Computed values

We ran LAK on r²SCAN geometries on an O atom (bonded to 2 In, 1 Ga and 1 Zn; 3.80 Å from the defect) at an O vacancy holding two H (charge +2; as one H on metal and a hydroxyl; the missing O was bonded to 2 In, 1 Ga and 1 Zn; nearest metals Ga at 1.9 Å, In at 2.2 Å, In at 2.6 Å, Zn at 2.6 Å and Zn at 3.5 Å) in low-density a-InGaZnO₄ (ρ = 4.75 g/cm³) (remark: such values missed their lab check; a learned potential made the glass) and found that its C_Q(¹⁷O) is 3.97 MHz.